First-principles data

We ran VASP (PBE) on TiN on 2.4 nm HfO2 and 0.7 nm SiO2, cap plane with 1 Al and 2 Zr, oxygen plane with 3 vacant, contact plane with 4 vacant, second plane with 2 O and found that its threshold voltage (Vt) is -0.167 V, its common logarithm of the gate leakage current per unit area is -4.32 A/cm² and its Φ$_m$,eff is 4.05 eV.
We ran our DFT code (r2SCAN) on TiC/HfO$_2$ (1.8 nm)/SiO$_2$ (0.7 nm) gate stack with 3 vacancies in the oxygen plane, 4 vacancies in the contact plane and 4 N in the second plane and found that its threshold voltage (Vt) is -0.269 V, its common logarithm of the gate leakage current per unit area is -1.50 A/cm², its 2D carrier density in the channel is 15.8 10¹²/cm² and its Φ$_m$,eff is 3.94 eV.